With r2SCAN+rVV10, we obtain for Sr₈AsN₄ (#216) a net magnetization of 0.00 μB per atom.
With r2SCAN shifted to the HSE06 gap, we obtain for NaAlF₅ (#15) a refractive index at 589 nm of 0.50.
With DFT-r2SCAN, we obtain for Sr₅Ir₃O₁₂ (#189) a DOS at EF with SOC of 0.17 per eV per atom.
Calculations on CaYAg (#107) with DFT-r2SCAN yield a zz component of the Ag electric-field-gradient tensor in its principal axis system of 1.15 ×10²¹ V/m² and an Ag quadrupolar asymmetry parameter ηQ of 0.08.